Calculated properties

WHfN [P3m1, trigonal], (11-20) surface, 6.2 Å thick film; HSE12s+SOC (remark: doubtful: it includes the strain energy of another functional's geometry); surface energy: 2.47 J/m²
AlNi2Si2Ge [P21, monoclinic]; MS1 (remark: doubtful: it includes the strain energy of another functional's geometry); energy of mixing from Ni2AlGe3 and Ni2AlSi3 in the C2221 structure: 12.02 meV/atom